Calculated properties

Within rev-vdW-DF2, an interstitial phosphorus impurity just beneath the (10-10) face of ruthenium (1.4 P atoms/nm², most stable site 2.15 to 4.3 Å deep) (remark: metastable, as a structure with a displaced host atom lies over 1 eV lower) is found to have a lowest of the three vibrational frequencies of P (host atoms fixed) of 380 1/cm, a wavenumber ν̃ of the second highest of three localised phosphorus vibrations in a static lattice of 475 1/cm and a largest of the three phosphorus vibration frequencies in the rigid-lattice approximation of 532 1/cm.

interstitial P in the subsurface region of the Si/Ti-terminated C54 TiSi2(131) surface (axes a < b < c, 1.4 P atoms/nm², most stable site 2.15 to 4.3 Å deep) was studied in rev-vdW-DF2 (remark: metastable, as a structure with a displaced host atom lies over 1 eV lower), where its lowest of the three vibrational frequencies of P (host atoms fixed) equals 222 1/cm, its wavenumber ν̃ of the second highest of three localised phosphorus vibrations in a static lattice equals 263 1/cm and its largest of the three phosphorus vibration frequencies in the rigid-lattice approximation equals 482 1/cm.